Formula & System & Method & Remark & Shortest Ru_ads–Ti_surf bond distance [angstrom] \\
\hline
(benzene)(1,3-cyclohexadiene)ruthenium adsorbed on TiN(111), with a full layer of O in the places of the next N & molecular adsorption, coverage 1.08 nm⁻² & vdW-DF2 & an idealized termination; a bond of the surface opens & 2.85 \\